Computed values

Mn2CoGa (space group F-43m) was studied in r²SCAN (remark: doubtful: the run may have ended in a false, metastable or unconverged electronic or spin state), where its reflectance (589 nm) equals 47.79 % and its index of refraction at 193 nm equals 1.633.
Hg3S2Se (space group Cc) was studied in r2SCAN+rVV10, where its reflectance (589 nm) equals 28.69 %, its index of refraction at 589 nm equals 3.094, its imaginary refractive index (589 nm) equals 0.772, its index of refraction at 193 nm equals 1.832 and its imaginary refractive index (193 nm) equals 1.302.
Within r2SCAN-L, Cr4In (space group I4/m) (remark: not the ground state; doubtful) is found to have a reflectance (589 nm) of 66.12 %, an index of refraction at 589 nm of 4.809, an imaginary refractive index (589 nm) of 4.800, an index of refraction at 193 nm of 1.410 and an imaginary refractive index (193 nm) of 2.526.
Within r²SCAN, CdHgSn2Se2 (space group Pccm) (m/n superlattice, m = 1, n = 1) is found to have a reflectance (589 nm) of 52.17 %, an imaginary refractive index (589 nm) of 2.971, an index of refraction at 193 nm of 0.754 and an imaginary refractive index (193 nm) of 1.613.